Computed values

With rev-vdW-DF2, we obtain for orthorhombic Ga2InPd8 (space group Immm, #71) (remark: doubtful: it includes the strain energy of another functional's geometry) an enthalpy of formation of -0.4 eV/atom.

Calculations on the (010) surface of ZrMnGe (space group Pnma) (7.4 Å film) with PET-OMat-S (machine-learned potential) yield a surface formation energy of 1.9 J/m².